Simulation summary

According to PBEsol+DMFT, As2 Ca2 Cl2 O1 Ti2 in No. 139 has a largest persistent d-electron local moment in the paramagnet of 0.326 Bohr magnetons, a maximum instantaneous local moment of a d shell of 1.495 Bohr magnetons and a quasi-particle mass in units of the bare band mass of 1.431. At the PBEsol+DMFT level, Mn3CuAl4 in Pmmm (-2.4% biaxial strain in the (001) plane) shows a largest persistent d-electron local moment in the paramagnet of 1.885 Bohr magnetons, a maximum instantaneous local moment of a d shell of 2.503 Bohr magnetons and a quasi-particle mass in units of the bare band mass of 3.456.